Within HSE06, the (001) surface of orthorhombic bismuth oxysulfide (Bi2O2S) (Pnnm) (7.6 Å thin film) is found to have a valence band maximum below the vacuum level of 5.4 eV.
The (001) surface of pyrite-type SnN2 (12.7 Å thin film) was studied in PBEsol, where its valence band maximum below the vacuum level equals 4.1 eV.
Within HSE06, an isolated sheet of rhombohedral Ge6SnTe8 (R-3) (1L) is found to have a valence band maximum below the vacuum level of 5.3 eV.
The (010) surface of orthorhombic cadmium mercury sulfide Cd2HgS3 (Cmc2_1) (7.2 Å thin film) was studied in HSE06, where its valence band maximum below the vacuum level equals 6.4 eV.
The (11-20) surface of trigonal Pb2MgSSe2 (P3m1) (4.1 Å thin film) was studied in PBEsol, where its valence band maximum below the vacuum level equals 5.2 eV.
The (010) surface of rhombohedral cesium lead arsenide CsPbAs (R3m) (19.6 Å thin film) was studied in r2SCAN, where its valence band maximum below the vacuum level equals 2.8 eV.
Within r2SCAN, the (010) surface of In2TeMoO8 (Cmmm) (6.9 Å film) is found to have a valence band maximum below the vacuum level of 5.8 eV.
The (001) surface of KInGe2O6 (C2/c) (8.2 Å film) was studied in PBEsol, where its valence band maximum below the vacuum level equals 5.7 eV.
Within r2SCAN+rVV10, the (001) surface of monoclinic lead palladium chloride Pb2PdCl6 (P2_1/c) (16.1 Å thin film) is found to have a valence band maximum below the vacuum level of 6.5 eV.
Within LDA, the (11-20) surface of trigonal Al2InNAs2 (P3m1) (7.7 Å thin film) is found to have a valence band maximum below the vacuum level of 5.5 eV.
Within HISS, the (100) surface of tetragonal sodium magnesium tin selenide Na2MgSnSe4 (I-4) (13.8 Å thin film) is found to have a valence band maximum below the vacuum level of 6.7 eV.
Within HSE06, the (101) surface of tetragonal barium yttrium oxide Ba3Y2O6 (I4/mmm) (8.5 Å thin film) is found to have a valence band maximum below the vacuum level of 4.8 eV.
Within LDA, an isolated sheet of trigonal mercury(II) bromide (HgBr2) (P-3m1) (layer count 4) is found to have a valence band maximum below the vacuum level of 7.1 eV.
Within LDA, the (11-20) surface of rhombohedral indium aluminum telluride InAlTe2 (R3m) (10.1 Å thin film) is found to have a valence band maximum below the vacuum level of 4.9 eV.
The (110) surface of monoclinic aluminum bismuth sulfide AlBiS2 (P2/c) (9.6 Å thin film) was studied in PBEsol, where its valence band maximum below the vacuum level equals 5.3 eV.
Within HSE06, the (100) surface of tetragonal Zn2MgSSe2 (I-4m2) (7.9 Å thin film) is found to have a valence band maximum below the vacuum level of 6.6 eV.
The (100) surface of Ba2Cu2Cd2S5 (C2/m) (19.9 Å film) was studied in BEEF-vdW, where its valence band maximum below the vacuum level equals 4.0 eV.
Within HISS, the (100) surface of tetragonal cesium mercury tin telluride Cs2HgSnTe4 (I-42m) (13.5 Å thin film) is found to have a valence band maximum below the vacuum level of 5.8 eV.
Br substituting for Cl in a sheet of CoO8Cl2 (1 in 6) was studied in r2SCAN+rVV10, where its valence band maximum below the vacuum level equals 7.7 eV.
The (11-20) surface of rhombohedral magnesium lanthanum antimonide Mg8LaSb6 (R-3) (8.1 Å thin film) was studied in PBEsol, where its valence band maximum below the vacuum level equals 4.1 eV.
The (010) surface of FeBi2F8 (C2/m) (3.7 Å film) was studied in HSE06, where its valence band maximum below the vacuum level equals 6.0 eV.
The (101) surface of tetragonal silver tetraiodomercurate(II) (Ag2HgI4) (I-42m) (11.3 Å thin film) was studied in HSE12s, where its valence band maximum below the vacuum level equals 6.7 eV.
Within HSEsol, the (110) surface of tetragonal Li2BrI (I-42d) (6.4 Å thin film) is found to have a valence band maximum below the vacuum level of 7.3 eV.
Within mBEEF, the (001) surface of SrHN (Cmcm) (10.8 Å film) is found to have a valence band maximum below the vacuum level of 2.9 eV.
The (010) surface of orthorhombic potassium gold silver oxide K2AuAgO4 (Amm2) (4.3 Å thin film) was studied in PBEsol, where its valence band maximum below the vacuum level equals 3.7 eV.
Within PBEsol, the (11-20) surface of rhombohedral Ga2In3P4Sb (R3m) (4.1 Å thin film) is found to have a valence band maximum below the vacuum level of 5.4 eV.
Within PBEsol, the (11-20) surface of trigonal lithium titanium nitride Li2TiN2 (P-3m1) (4.6 Å thin film) is found to have a valence band maximum below the vacuum level of 3.8 eV.
Within PBEsol, the (100) surface of monoclinic Zn2Ge3O8 (C2/m) (14.4 Å thin film) is found to have a valence band maximum below the vacuum level of 6.5 eV.
Within HSE06, the (110) surface of Pb2SSe (P4/nmm) (12.3 Å film) is found to have a valence band maximum below the vacuum level of 4.8 eV.
Within rVV10, an isolated sheet of monoclinic Mo2W3S5Se5 (Cm) (layer count 2) (remark: doubtful) is found to have a valence band maximum below the vacuum level of 5.2 eV.
Within HISS, an isolated sheet of copper molybdenum bromide Cu2MoBr6 is found to have a valence band maximum below the vacuum level of 7.2 eV.
The (110) surface of monoclinic calcium nickel oxide Ca2Ni3O8 (C2/m) (5.0 Å thin film) was studied in BEEF-vdW, where its valence band maximum below the vacuum level equals 5.3 eV.